Q: What does r²SCAN give for W self-diffusion along the coincidence interface of W(001) with TiN(001) (matched at 8:9 surface cells, rotated by 45°, TiN strained by -0.2% and -0.2%) (remark: this method missed its lab check; an idealized interface)?
A: The W vacancy migration energy along [010] is 2.91 eV and the W vacancy migration energy along [-100] is 2.91 eV.